We ran DFT-PBEsol on diffusion of the Co vacancy along the Σ11 (113)[1-10] symmetric tilt grain boundary in fluorite CoSi2 (remark: not checked against measurements) and found that its defect segregation energy with respect to bulk CoSi2 (negative = bound) is -1.52 eV. When diffusion of the Si self-interstitial along the coincidence interface of Si-terminated CoSi2(111) with bcc Ta(110) (heterointerface cell of 5:8 surface cells at 24.7°, Ta lattice strained to fit by 0.5% and -1.5%) is calculated with DFT-r2SCAN (remark: this method missed its lab check; an idealized interface; metastable, as the host can rebuild around the defect; the defect's lowest form includes an antisite, and might come apart), the defect segregation energy with respect to bulk CoSi2 (negative = bound) is 0.01 eV. When diffusion of the interstitial O along the coincidence interface of Si-terminated CoSi2(111) with β-Si3N4(0001) (4:1 surface unit cells, twist angle 0°, in-plane strain in Si3N4 of -1.2% and -1.2%) is calculated with RPBE (remark: the same calculation in r2SCAN missed its lab check; an idealized interface; depends on the coverage, as the cell is narrow), the defect segregation energy with respect to bulk CoSi2 (negative = bound) is -2.17 eV. We ran RPBE on diffusion of the pair of substitutional S and a vacancy on Co sites along the coincidence interface of Si-terminated CoSi2(111) with Ta-terminated WC-type TaN(0001) (7:12 surface unit cells, twist angle 10.9°, in-plane strain in TaN of -2.2% and -2.2%) (remark: the same calculation in r2SCAN missed its lab check; an idealized interface; the defect's lowest form includes an antisite, and might come apart) and found that its defect segregation energy with respect to bulk CoSi2 (negative = bound) is -1.24 eV.